crystal & symmetry & case & functional & remark & result \\
\hline
BiVO$_4$ & P4/nbm, tetragonal & -1% biaxial strain in the (001) plane & HSE06 hybrid DFT & - & calculated minimum direct band gap 2.307 eV \\
ReVSr2S6 & Fm-3m & - & DFT (PBEsol) & doubtful & maximum atom-resolved spin moment 0.763 μB \\
TaSnS$_4$ & P$\bar{6}$m2, hexagonal & - & PBE+D3(BJ) & - & E$_{form}$ -0.69 eV per atom \\
MgCd$_2$S$_2$Se & P3m1, trigonal & - & GW (G₀W₀@PBE) & - & calculated band gap 1.93 eV \\
Ni$_4$Al$_3$Sn & Im$\bar{3}$m, cubic & - & PET-OMat-S (machine-learned potential) & without LO-TO splitting & highest-frequency Γ mode without LO–TO splitting 307 cm⁻¹ \\
Ba$_2$NbSnO$_6$ & P4/mmm, tetragonal & at 5 GPa & SevenNet-l3i5 (machine-learned potential) & - & V/N 14.2 Å³/atom \\
YIn$_2$N$_3$ & P$\bar{3}$m1, trigonal & on the lattice of YSc2N3 & DFT (PBE) & - & calculated band gap 1.20 eV \\
HfGeZr2O8 & P1 & -1.5% uniaxial strain along [100] & WC & - & calculated minimum direct band gap 3.933 eV \\
Te$_3$MoO$_{12}$ & R$\bar{3}$, rhombohedral & +1% biaxial strain in the (0001) plane & optB88-vdW & - & strain energy E$_s$ 1.181 meV/atom; half-trace of the in-plane stress tensor (compression negative) 1.370 GPa \\
YZnIn & Imma, orthorhombic & +3% uniaxial strain along [010] & DFT (PBE) & - & V/N 22.7 Å³/atom \\
NaLi2F3 & P2/m & -1% biaxial strain in the (010) plane & DFT (PBEsol) & - & electron band mass 0.72 m0 \\
Ge$_3$Si & C2/m, monoclinic & +3% uniaxial strain along [001] & r2SCAN meta-GGA & without LO-TO splitting & highest-frequency Γ mode without LO–TO splitting 460 cm⁻¹ \\